{"formula": "ordered Ge0.75Si0.25", "sg": "P-1", "case": "neutral silicon on the germanium site (SiGe) (site 1 of 3), 32-atom cell, Ge-rich growth conditions", "xc": "optB88-vdW", "remark": "doubtful: it includes the strain energy of another functional's geometry", "E_form [eV]": -0.32}